Simulation summary

Bi2OS2 [C2/m] by r²SCAN+rVV10 -> ΔEf -0.7 eV/atom
orthorhombic LaScO3 by a model fitted to full electron-phonon transport (PBEsol, on bands fitted to HSE06's) -> optimal orientation-averaged n-type S²σ from a model fitted to full e-ph matrix elements 3.3 μW/(cm K²)
Tm3Re [Pnma] by DFT-r2SCAN -> atomic volume 25 Å³/atom
Nb5Si2As [I4/mcm] by DFT-r2SCAN -> phonon-limited resistivity at 300 K along the most conductive direction (r2SCAN, with any spin-orbit correction) 23.78 micro-ohm cm
SrYCuS3 [Pnma], wavelength: 220, thickness: 2000, diameter: 50, bias: 3, gap: HSE06, bands: semilocal by a photodiode's simulation (drift-diffusion, with HSE06's gap and AMSET on r²SCAN's bands) -> photodiode 3 dB bandwidth 1.29 GHz, quantum efficiency η at λ = 220 nm 100 %, bandwidth-efficiency product 1.29 GHz, saturation current density J_sat 80.2 A/cm²
tetragonal AgGaS2 by DFT-r2SCAN -> ΔEf -0.6 eV/atom; vs measured: formation enthalpy = -302.8 kJ/mol (298 K, EMF)
Fe4RhGe (110) surface [P4/mmm] by DFT-r2SCAN -> surface energy 1.8 J m⁻²
Pd6Cu7 [I4/mmm] by r²SCAN, with independent particles -> extinction coefficient k of the film at 365 nm 2.48, refractive index n of the film at 365 nm 1.63
α-GeSe, temperature: 300, bands: hse06, carriers: holes, doping: 19 by AMSET without the carriers' screening of phonons (r²SCAN's bands fitted to HSE06's, with spin-orbit coupling) -> AMSET thermopower at 300 K for 10¹⁹ cm⁻³ hole doping 303 μV K⁻¹, (S²σ)_max for hole doping (AMSET, T = 300 K) 8.2 μW/(cm K²), p-type PF_max (AMSET, best axis, 300 K) 9.5 μW/(cm K²), AMSET peak σS² along the most favorable axis divided by σS² along the least favorable axis at equal p-type doping and 300 K 1.4, peak p-type ZT at 300 K with an assumed lattice thermal conductivity 0.18
CuNiV4O12 [C2] by r²SCAN+U -> bulk modulus 72 GPa
PdVO3 [P-1], temperature: 300 by Boltzmann equation in the hybrid HSE06 -> HSE06 mean relative line width of the phonon modes at 300 K from the Peierls-Boltzmann equation 2.66 %, coherence fraction κC/κL at 300 K (HSE06, BTE) 4.04 %
GdNiAl (11-20) surface [P-62m] by DFT-r2SCAN -> surface energy 1.4 J m⁻²
AlSiP [R3m] by PBEsol, with the gap widened to HSE06's -> optical dielectric constant ε∞ with the gap opened to match HSE06 9.2, static relative permittivity εr with the bandgap opened to match HSE06 10.7
ordered MgGe0.5Si0.5P2 [I-4] by AMSET without the carriers' screening of phonons (r²SCAN's bands fitted to HSE06's, with spin-orbit coupling) -> relative contribution of polar optical phonons to electron scattering in the pure crystal at 900 K 91 %, AMSET n-type PF_best/PF_worst at 900 K and the optimal doping for the best axis 1.3, AMSET-calculated best-axis power factor (PF) at 900 K, maximized over electron concentration 26.8 μW/(cm K²), electrical conductivity σ calculated with AMSET for 10¹⁹ cm⁻³ electron doping at 900 K 50 S/cm, μe (n = 10¹⁹ cm⁻³, 900 K, AMSET) 31 cm2/V·s
YIr3P [I4mm] by DFT-r2SCAN -> total magnetic moment per atom 0.0 μB/atom
KZnAs [P63/mmc] by DFT-r2SCAN -> ΔEf -0.6 eV/atom